First-principles data

According to rev-vdW-DF2, alpha-tin monoxide [P4/nmm] (remark: without LO-TO splitting) has a top zone-centre optical mode of 444 cm^-1. According to DFT-PBE, rhombohedral zinc silicon nitride [R3m] (ε_biax = +1.5% in the (0001) plane, all other strains zero) has a nearest-neighbor distance averaged over all atoms of 1.803 angstrom, a minimum first-shell coordination distance d_min of Si of 1.665 angstrom and a maximum distance from Si to its first-shell neighbors of 1.665 angstrom. According to DFT-PBE, tetragonal nickel disilicide [I4/mmm] has a total DOS at the Fermi energy of 0.565 states/eV per atom, an average electron speed at the Fermi level of 6.286 10⁵ m/s and an E − E_fluorite of 369.7 meV/atom. At the PET-OMat-S (machine-learned potential) level, cubic BAs [F-43m] (-1.6% biaxial strain in the (001) plane) shows an E_strain of 7.006 meV/atom and a mean in-plane stress σ∥ (positive = tensile) of -5.055 GPa. At the DFT-r2SCAN level, orthorhombic NbVO₅ [Pmn2₁] (under uniaxial strain of -3% in the [010] direction) shows a V/N of 12.8 Å³/atom. At the PET-MAD-S 1.6 (machine-learned potential) level, rhombohedral La₄Zr₃O₁₂ [R3̄] (under biaxial strain of -0.8% in the (101̄0) plane) shows an E_strain of 1.274 meV/atom and a mean in-plane stress σ∥ (positive = tensile) of -1.898 GPa. According to DFT-PBEsol, orthorhombic CsLuHf₂O₆ [Pmm2] has a formation energy of -3.28 eV atom⁻¹. According to vdW-DF2, cubic BaSrCr₂O₆ [Fm3̄m] (under biaxial strain of +1% in the (001) plane) has a magnetization M of 0.00 μB/atom.